Calculated properties

At the WC level, Cd5S4Se [Cm, #8] (remark: doubtful: it includes the strain energy of another functional's geometry) shows a heat of formation of -0.6 eV/atom.

At the DFT-r2SCAN level, Zr6PtZn [Pm-3, #200] shows a heat of formation of -0.4 eV/atom.

According to RPA@r2SCAN, InB2P3 [P3m1, #156] has a heat of formation of -0.1 eV/atom.

According to TPSS, In2BiSbO8 [Immm] (remark: doubtful: it includes the strain energy of another functional's geometry) has a heat of formation of -1.3 eV/atom.

At the DFT-PBEsol level, TiCu2Ga [P4/mmm] shows a heat of formation of -0.2 eV/atom.

According to vdW-DF-C09, Sr2LaTaO6 [R-3] (remark: doubtful: it includes the strain energy of another functional's geometry) has a heat of formation of -3.4 eV/atom.

At the DFT (LDA) level, CoNi2Zn3 [P4/mmm] (remark: doubtful: it includes the strain energy of another functional's geometry) shows a heat of formation of -0.2 eV/atom.

According to WC, CsLiZnTe2 [I-4m2, #119] has a heat of formation of -0.9 eV/atom.

According to DFT-r2SCAN, Hf3Rh6Zn2Ga [Immm, #71] has a heat of formation of -0.9 eV/atom.

According to OFR2, Cu2SiSe3 [Cc, #9] has a heat of formation of -0.3 eV/atom.

According to BEEF-vdW, Mn2ReFeB4 [Pm, #6] has a heat of formation of -0.4 eV/atom.

At the DFT-r2SCAN level, ditantalum pentoxide [Cmmm, #65] (started as P2/m) shows a heat of formation of -3.1 eV/atom. When Ta2O5 (phase not stated) is measured, the formation enthalpy is -488.8 kcal/mol (298 K, combustion calorimetry).

According to DFT-HSE06, ScHfSnN [P63mc] (remark: doubtful: it includes the strain energy of another functional's geometry) has a heat of formation of -1.2 eV/atom.

According to PET-OMAD-S (machine-learned potential), GaScAl2N4 [Cm, #8] has a heat of formation of -1.2 eV/atom.

According to RPA@r2SCAN, ZrNi2P2 [P-3m1, #164] has a heat of formation of -0.9 eV/atom.

At the PET-OMat-S (machine-learned potential) level, Zn2Ge2P2SbAs [P1, #1] shows a heat of formation of -0.1 eV/atom.

According to DFT-PBEsol, PbZnSn2Se4 [C2/m] has a heat of formation of -0.4 eV/atom.

According to DFT-HSE06, Mg2Ru2O8ClF [Cm, #8] (remark: doubtful: it relaxed to a cell whose proportions differ from the given one's by over 8%) has a heat of formation of -1.3 eV/atom.

According to AM05, Li2Cd2BrCl5 [P1, #1] has a heat of formation of -1.5 eV/atom.

According to OFR2, MoNbCSn [P-3m1, #164] (remark: doubtful: it includes the strain energy of another functional's geometry) has a heat of formation of -0.3 eV/atom.

According to rVV10, Pd3TeSe5 [R3, #146] has a heat of formation of -0.3 eV/atom.

According to rev-vdW-DF2, BaCa3Pb8 [R32, #155] (remark: doubtful: it includes the strain energy of another functional's geometry) has a heat of formation of -0.2 eV/atom.

According to vdW-DF2, Sc4Se5S [Pm, #6] has a heat of formation of -1.8 eV/atom.

According to SevenNet-0 (machine-learned potential), Ta3NbCo4Si4 [P-43m] has a heat of formation of -0.5 eV/atom.

According to PET-OMAD-S (machine-learned potential), Zr6In2N [Fm-3m] has a heat of formation of -0.7 eV/atom.

According to DFT-PBEsol, B4AsP3 [P6_3mc, #186] has a heat of formation of -0.3 eV/atom.

At the SCAN level, Hf2Zr3MoN6 [P-62m] shows a heat of formation of -1.7 eV/atom.

At the DFT-r2SCAN level, Mg2Cd2ZnTe5 [R3m] shows a heat of formation of -0.7 eV/atom.

According to DFT-HSE06, YLaAl2Si2 [P-3m1] has a heat of formation of -0.7 eV/atom.

At the DFT-HSE06 level, Ac3LuO6 [Cm] shows a heat of formation of -3.4 eV/atom.

According to rev-vdW-DF2, HfMoSi2C4 [P3m1, #156] (remark: doubtful: it includes the strain energy of another functional's geometry) has a heat of formation of 0.0 eV/atom.

According to DFT-r2SCAN, molybdenum diarsenide [C2/m, #12] (started as C2/m) has a heat of formation of -0.3 eV/atom.